Simulation summary

With DFT (PBE), we obtain for the La-Y compound LaY (P-6m2) (+3.6% equibiaxial strain in (0001)) a mean Fermi velocity of 2.742 10⁵ m/s and a mean in-plane stress, positive in tension of 2.124 GPa.

With PBEsol0, we obtain for the lanthanum lutetium aluminum oxide LaLuAl2O6 (I-42m) (+3% biaxial strain parallel to (001), zero out-of-plane strain) a calculated band gap of 6.14 eV.

With DFT (PBEsol), we obtain for TiTaNbN3 (Pmm2) (-2% uniaxial strain along [001]) a volume of 10.2 Å³ per atom.

With DFT (PBE), we obtain for alpha-sodium iridate (ε_[100] = +2.25%, uniaxial) a volume of 11.9 Å³ per atom.